Computed values

| crystal | system | functional | remark | energy of the molecule beside the bond before it reacts (relative to the free gas and the empty glass) [eV] |
|---|---|---|---|---|
| B- and P-doped silica glass with B:P:Si = 3:2:14 (simulated as Si28B6P4O75) | reaction Si-O + CH3OH → Si-OCH3 + H-O of one molecule with one Si-O bond, attack on Si bonded to 4 O, cleaving one typical 1.6 Å bond to O that bridges 2 Si at 138° | rev-vdW-DF2 on r2SCAN+rVV10 geometries | not checked against measurements; the glass is a bond-switching model | 0.31 |
| GeSe (amorphous) | reaction Ge-Se + H2 → Ge-H + H-Se of one molecule with one Ge-Se bond, single typical bond, r = 2.38 Å, nearest neighbors 2 Se + 2 Ge for the attacked Ge and 2 Ge for the leaving Se, θ(Ge–Se–Ge) = 105° | rev-vdW-DF2 on r2SCAN+rVV10 geometries | not checked against measurements; a learned potential made the glass | 0.59 |
| hydrogenated amorphous silicon carbide (SiC:H) with 42% H (modelled as Si40C44H60) | reaction Si-CH3 + H2S → Si-SH + CH4 of one molecule with one Si-CH3 bond, at one 1.88 Å bond picked as typical, with the attacked Si bonded to 4 C, and the leaving C to 3 H and 1 Si at angles of 106°, 108° and 120° to the bond | r2SCAN+rVV10 | not checked against measurements; the glass is a bond-switching model | 0.45 |